[r2SCAN on HSE06 geometries] A-lanthanum oxide, point defect H_i, charge 0, spin 1/2, about D3d symmetry, nucleus: La with 7 O at 2.35 to 2.75 Å, 4.81 Å from the atom with the most spin, mean of 6 alike (remark: this charge is never the stable one; the isotropic part lacks core polarization): isotropic ¹³⁹La hyperfine coupling a = 25.5 MHz, axial ¹³⁹La hyperfine coupling b (A∥ = a + 2b) = 3.77 MHz